Calculated properties

LAK ΔSCF on r2SCAN geometries predicts that a metal with a share of the trapped electrons at an O vacancy holding one H (charge -1; with two electrons trapped on metals) in amorphous indium gallium zinc oxide with an atomic ratio of In:Ga:Zn = 2:3:1 (remark: not checked against measurements; a learned potential made the glass; most sites may ionize in a larger cell; most sites are probably less stable than at charge +1) has a scatter (1σ) of the core-level Ga 2p binding-energy shift (over 5 sites where that is Ga) of 0.23 eV.

scalar-relativistic r2SCAN predicts that the F + Hg system (two neutral atoms in free space) (state: lowest found, energy reference: free atoms) (remark: not checked against measurements) has an interaction energy (1.2 Å apart) of 30.04 eV, an interaction energy (1.3 Å apart) of 17.27 eV, an interaction energy (1.4 Å apart) of 9.315 eV, an interaction energy (1.5 Å apart) of 4.444 eV, an interaction energy (1.6 Å apart) of 1.530 eV and an interaction energy (1.8 Å apart) of -1.071 eV.